AlF3 + Si2H6 → Al(SiH3)F2 + SiH3F (silylation, gas phase) was studied in ωB97M-V//ωB97X-D3(BJ), where its Eckart tunnelling correction κ for the highest-energy TS at 100 °C equals 1.1, its Eckart tunnelling correction κ for the highest-energy TS at 200 °C equals 1, its Eckart tunnelling correction κ for the highest-energy TS at 300 °C equals 1 and its Eckart tunnelling correction κ for the highest-energy TS at 400 °C equals 1.
Within GGA-PBEsol, the band of the C-H stretch of CH bonded to C and Si (2 modes per cell) at the reacting site after the step C2H2(g) → C2H2* (at the two atoms of one dimer (bare Si and bare Si)) on otherwise H-covered Si(001)-2×1 (2.4 nm² cell) (remark: the product may have lower forms) is found to have an intensity-weighted mean harmonic frequency of 3044 cm-1.
Within r²SCAN, Si-site As at the commensurate tetragonal WSi2(110)/TiN(111) heterointerface, N-terminated on the TiN side (substituting on the most compressed Si site, one solute atom per 0.71 nm², matched at 4:9 surface cells, rotated by 0.2°, TiN strained by 1.2% and 0.4%) (remark: not checked against measurements; an idealized interface, with no sites tried inside the TiN; the solute relaxes over 1 Å off that site) is found to have a segregation energy relative to a substitutional site in bulk WSi2 (negative = favorable segregation) of 0.98 eV.
Within HSE, Nb at the Sn position in rutile SnO2 (P42/mnm) (charge +1) is found to have a Nb–O distance to the 4 nearest O neighbors of 1.98 angstrom, a stretching force constant between niobium and each of its 4 nearest oxygen atoms of 6.0 eV/Å², a niobium–oxygen separation for the 5th to 6th closest neighbouring oxygen atoms of 2.00 angstrom and a bond-stretching force constant k between Nb and its 5th through 6th closest O atoms of 4.4 eV/Å².
Within ωB97M-V/SMD//B3LYP-D4, the aqueous cleavage of the Si-N bond of Si(NH2)(OH)2-NHSiH3 (a cluster model of silicon nitride) by H3PO4 (3 further explicit waters, etchant at 1 mol/L, associative path) (remark: this method missed its lab check) is found to have a Gibbs free energy of the reactant complex relative to the separated reactants at 25 °C of -9.8 kJ/mol, a Gibbs energy of activation Δ‡G for TS1 measured from the isolated reactants (formation of the Si-O bond, 25 °C) of 9.4 kJ/mol, a ΔG for forming the first intermediate, an adduct, from the separate reactants at 25 °C of -37.2 kJ/mol, a relative free energy of the second transition structure (H transfer) at 25 °C, with the sum of the isolated reactants set to zero of -3.0 kJ/mol, a ΔG(separated reactants → adduct Int2) at 25 °C of -33.9 kJ/mol and a G(TS3, Si-N breaking) − ΣG(isolated reactants) at 25 °C of -13.6 kJ/mol.
Within harmonic transition-state theory on RPBE//rev-vdW-DF2, the surface reaction cyclo[CCCH2CH2CCHCH2CH2](ads) → cyclo[CCCH2CH2CCCH2CH2](ads) + H(ads) on Ir(211) (remark: a much lower path may exist) is found to have a log10(k1/s⁻¹), forward step, T = 200 °C of 0.0, a log10(k1/s⁻¹), forward step, T = 300 °C of 2.5, a log10(k1/s⁻¹), forward step, T = 400 °C of 4.2 and a common logarithm of the rate constant of the back reaction in s⁻¹ per site, at 300 °C and unit coverages of 6.7.
Sb-doped wurtzite GaN with Sb on 8.33% of cation sites (stress-free, one quasi-random Ga44Sb4N48 cell, single domain) was studied in DFT-LDA (remark: not checked against measurements), where its piezoelectric modulus e33 equals 0.12 C/m², its piezoelectric modulus e31 equals -0.01 C/m², its piezoelectric modulus e15 equals -0.29 C/m² and its clamped-film piezoelectric coefficient e31,f equals -0.05 C/m².
Within HISS, Ru at the Zr position in m-ZrO2 (net spin 1 μB at charge -3 and 0 μB at charge -4, in a metastable form at charge -4) (remark: one charge is never the lowest (negative U); it has rearranged away from the named sites; this method missed its lab check) is found to have an E(3-/4-) - E_VBM of 5.96 eV and an E_CBM - E(3-/4-) of 0.17 eV.
the O vacancy in Pt(111)/m-HfO2(010)/Pt(111) (4.5 Å from the electrode's outer plane at interface 2, in the monoclinic HfO2, at a site bonded to 3 Hf, 9.4×10¹³ per cm²) was studied in HSE (remark: one site in one model; includes a wider rearrangement of the stack; run without spin; only its sign was checked against measurements), where its change in electron barrier height, ΔΦB,n (positive = higher EWF) equals -0.41 eV.
Within rev-vdW-DF2, SiH2F(ads) on Ru(0001) (remark: this method missed its lab check; some starts fell apart, so it may be short-lived) is found to have an energy of formation from HF(g), SiH4(g) and H2(g) of -3.60 eV.
Cu(110) with one Cu atom 1.2 Å below the surface replaced by Ni was studied in rev-vdW-DF2 (remark: this method missed its lab check on pure metals), where its formation energy of substitutional Ni with respect to elemental solid Cu and ferromagnetic bulk Ni equals 0.04 eV and its segregation energy relative to the equivalent site 3.7 Å below the surface (negative if this site is favored) equals 0.09 eV.
Within ωB97X-D3(BJ), gaseous TaCl4(dmp)⁻ (doublet, anion of: tetrachloro(3-dimethylaminopropyl)tantalum) is found to have a stockholder (Hirshfeld) charge on Ta of 0.43 e, a minimum Hirshfeld charge on a single Cl atom of -0.32 e, a maximum Hirshfeld partial charge among the Cl atoms of -0.27 e, a Hirshfeld charge on the 3-dimethylaminopropyl ligand of -0.24 e, a Hirshfeld Nα − Nβ for the Ta atom of 0.78 and a lowest spin population on an individual chlorine atom from Hirshfeld analysis of 0.00.
An O atom (bonded to 1 In and 2 Ga; 3.18 Å from the defect) at an O vacancy (charge +2; the missing O was bonded to 1 In, 1 Ga and 1 Zn; nearest metals Zn at 2.0 Å, In at 2.3 Å, Ga at 2.5 Å, Zn at 3.1 Å and In at 3.3 Å) in amorphous InGaZnO4 cooled from the melt at 270 K/ps was studied in HSE06 on r²SCAN geometries (remark: such values missed their lab check; a learned potential made the glass), where its C_Q(¹⁷O) equals 4.34 MHz.
an unsupported (011) nanosheet comprising 8 cationic layers of orthorhombic Pca21-Hf0.5Zr0.5O2 (polar axis c, Hf and Zr in alternate planes, with 3 HCl taken up on each face per 37 Å² cell) was studied in r²SCAN+rVV10 (remark: not checked against measurements; it may have no barrier to the lower form; only metastable), where its ratio of mid-film to bulk polar displacement along the bulk polar direction equals 62 %, its magnitude of the in-plane cation off-centering relative to the anions at the slab center equals 0.190 angstrom and its surface-normal component of the polar displacement at mid-thickness (cations vs. anions, toward the positive face) equals 0.063 angstrom.
hexagonal NbS (P-6m2) was studied in GGA-PBEsol (remark: not checked against measurements), where its electron-phonon coupling strength λ equals 0.556, its λtr along the a axis equals 0.614, its transport electron-phonon coupling strength λtr for current along c equals 0.589 and its ω_log equals 24.2 meV.
An H atom (neighbours Zn at 1.74 Å (which has 5 O), Zn at 1.84 Å (4 O); nearest O at 2.30 and 2.35 Å) with the most spin in its sphere at interstitial H (charge 0; as H on metal; nearest metals Zn at 1.7 Å, Zn at 1.8 Å, Zn at 2.8 Å, Zn at 2.9 Å and In at 2.9 Å) in amorphous indium-zinc oxide (1:3 In:Zn) was studied in r²SCAN (remark: a learned potential made the glass; the structure isn't a minimum in HSE06; this form is never the stable one in HSE06), where its isotropic hyperfine constant A_iso of ¹H equals 760 MHz, its principal ¹H hyperfine coupling constant of least magnitude equals 758 MHz, its middle eigenvalue of the ¹H hyperfine matrix (ordered by magnitude) equals 760 MHz and its largest-magnitude eigenvalue of the ¹H hyperfine matrix equals 763 MHz.